Simulation summary

gaseous Fe2(ptac)4(OEt)2, from the crystal with space group P-1, 1 formula unit per primitive cell; r²SCAN on an unrelaxed geometry taken from a crystal; energy of the S = 4 state relative to the S = 5 state 61 kJ/mol; energy of the S = 3 state relative to the S = 5 state 139 kJ/mol; energy of the S = 2 state relative to the S = 5 state 159 kJ/mol; energy of the S = 1 state relative to the S = 5 state 169 kJ/mol; energy of the broken-symmetry S = 0 state relative to the S = 5 state 171.0 kJ/mol; energy of the S = 0 state relative to the S = 5 state 280 kJ/mol